Computed values

Calculations on an As dangling bond (backed by one Al, one Ga and one In) with added S near the interface of Al2O3 on As-terminated In0.5Ga0.5As(001) (0.8 Å into the In0.5Ga0.5As from interface 2, the lower As-terminated (001) face of In0.5Ga0.5As against Al2O3) with HISS (remark: one site in one model; one charge is only metastable; a lower structure may be missing; the passivant also bonds to other atoms; the same calculation in HSE06 missed its lab check) yield a (+1/0) charge transition level above the VBM of In0.5Ga0.5As of -0.16 eV.
Calculations on an In vacancy near the interface of In0.5Ga0.5As strained in-plane to the InP(001) lattice (2.2 Å into the In0.5Ga0.5As from interface 1, at a site bonded to 4 As) with hybrid DFT (HSE06) (remark: one site in one model; one charge is only metastable; a nearby site is lower; a lower state of another sort isn't counted; this method missed its lab check) yield a (-2/-3) charge transition level above the VBM of In0.5Ga0.5As of 0.55 eV, a CTL (-2/-3) depth below the In0.5Ga0.5As CBM of -0.04 eV, a (-2/-3) charge transition level above the VBM of InP of 1.01 eV and a CTL (-2/-3) depth below the InP CBM of 0.31 eV.